Computed values

| formula | symmetry | case | method | remark | result |
|---|---|---|---|---|---|
| Pt₆GeSi₂ | Cmmm, no. 65 | - | AM05 | - | calculated E_g 0.00 eV |
| Y3Ni2Au3 | P-62m | - | r2SCAN meta-GGA | - | enthalpy of formation -0.72 eV per atom |
| Ni₃Ru₃Ge₂Si₂ | Cm, no. 8 | - | DFT (PBEsol) | - | density of states within about 0.2 eV of the Fermi energy 0.690 states/eV per atom |
| Rh₆FeTa | P4/mmm, no. 123 | - | SevenNet-l3i5 (machine-learned potential) | without LO-TO splitting | maximum zone-center phonon frequency (no LO-TO splitting) 209 1/cm |
| Mg₂Ge₂BiSb₃ | C2, no. 5 | - | AK13 | - | calculated direct band gap 0.701 eV |
| InRbP | C2/m, no. 12 | - | DFT-LDA | - | directional harmonic mean hole mass ⟨1/m_h*⟩⁻¹ 0.462 m₀ |
| CO₂ (carbon dioxide) | P4₂/mnm, no. 136 | - | r2SCAN+rVV10 | doubtful: it includes the strain energy of another functional's geometry | enthalpy of formation -1.35 eV per atom |
| Au₅AgPd₂Hf₄ | I4mm, no. 107 | I4mm configuration, 50% heteroatomic pairs | r2SCAN meta-GGA | - | enthalpy of formation -0.68 eV per atom |